La2C2O, (010) film, about 9 Å thick (on the ordered crystal's own axes), with Si for the outermost C by HSE06 hybrid DFT => work function Φ 3.2 eV
rhombohedral HgZnS₂ (space group R3m), neutral Zn on the Hg site (Zn_{Hg}), 28-atom cell, μi = μi(pure element) by HSE06 hybrid DFT => defect formation energy -1.6 eV
monoclinic W₂MoAl₈ (space group C2/m), substitutional Hg on the Al site (Hg_{Al}) (next to 7 Al and 5 W), 1 in every 24 substituted by r2SCAN+SOC (remark: doubtful: it includes the strain energy of another functional's geometry) => substitution energy 2.1 eV
hexagonal CaCdPH (space group P6₃mc) by PET-MAD-S 1.6 (machine-learned potential) => GH 35.76 GPa, Young's modulus (Voigt–Reuss–Hill average) 87.26 GPa, second-order elastic constant C11 109.7 GPa, second-order elastic constant C12 33.62 GPa, second-order elastic constant C13 29.52 GPa, second-order elastic constant C33 72.94 GPa
monoclinic In₃Ga₂Te₅ (space group C2/m), (100) face, 10.9 Å slab by HSE06 hybrid DFT (remark: doubtful: it includes the strain energy of another functional's geometry) => specific surface energy 0.2 J m⁻²
rhombohedral Rh₄Ni (space group R-3m) by DFT (PBEsol) => atomic volume 13 Å³ per atom
hexagonal ZrPtGe (space group P6₃mc), (11-20) face, 8.6 Å slab by DFT (PBEsol) => density of states within about 0.2 eV of the Fermi energy 0.517 states/eV per atom
tetragonal Ni₃Ge (space group I4/mmm), (100) face, 9.0 Å slab by rev-vdW-DF2 => density of states within about 0.2 eV of the Fermi energy 0.942 states/eV per atom